Computed values

[r²SCAN+rVV10] C₃H₆CrN₂O₆ [No. 11], -0.75% (001) biaxial strain: longest distance from Cr to its first shell of neighbours = 1.561 Å
[DFT (PBEsol)] Si4 Ta1 Zr5 [No. 83], +2.4% (001) biaxial strain: volume = 18.1 Å³/atom
[DFT (PBEsol)] S3 Sn1 Zn1 [No. 148] (remark: without LO-TO splitting): highest zone-center phonon frequency = 352 cm-1
[HSE06 hybrid DFT] ordered Ir₂Te₁.₂₅S₁.₇₅ [No. 1], -1.2% (001) biaxial strain: onset of strong absorption (10 per μm) = 1.396 eV, reflectance at 589 nm = 46.86 %, refractive index at 589 nm = 4.846, extinction coefficient at 589 nm = 1.518, refractive index at 193 nm = 2.058, extinction coefficient at 193 nm = 2.194
[HSE12] Cd3 Hg2 Se4 Te1 [No. 44], +2% (100) biaxial strain: calculated band gap = 0.76 eV
[DFT (PBEsol)] Hg2 S3 Te1 Zn2 [No. 160]: volume = 24.5 Å³/atom
[r2SCAN meta-GGA] Ga1 Pd2 Sb1 Ti2 [No. 40]: hole mass (harmonic mean over directions) = 0.930 m_e, energy relative to the I-42d order = -2.205 meV/atom
[r2SCAN meta-GGA] Ba2SrCu3As3 [R32], +1% uniaxial strain along [11-20], other dimensions held: density of states within about 0.4 eV of the Fermi level = 0.212 states/eV per atom, energy relative to the unstrained cell = 0.902 meV/atom, uniaxial stress, positive in tension = 1.232 GPa
[HSE06 hybrid DFT] ordered AlP₀.₅As₀.₅ [No. 166]: calculated band gap = 0.95 eV
[DFT (PBEsol)] Bi2 Nb1 O8 Ta1 [No. 13]: volume = 15.6 Å³/atom
[r2SCAN meta-GGA] La3RuGa [Fmmm]: formation energy = -0.45 eV/atom
[DFT (PBEsol)] Al7 P5 Sb2 [No. 160]: volume = 22.8 Å³/atom
[r2SCAN meta-GGA] MnP-type RuP: formation energy = -0.62 eV/atom
[PBEsol+DMFT] MnPtP [P4/nmm]: largest lasting moment of a d shell in the paramagnet = 2.657 μB, largest instantaneous moment of a d shell = 3.029 μB
[PET-OMAD-S (machine-learned potential)] Ag6 Bi1 P1 S6 [No. 146]: elastic constant C44 = 8.52 GPa, Poisson's ratio (Hill average) = 0.406, longitudinal speed of sound in a polycrystal = 2.845 km/s, transverse speed of sound in a polycrystal = 1.132 km/s, elastic Debye temperature = 138.4 K
[M06-SX] Cd1 Pb1 Se1 Te1 [No. 115], in the unit cell of HgCdSeTe: calculated smallest direct gap = 0.826 eV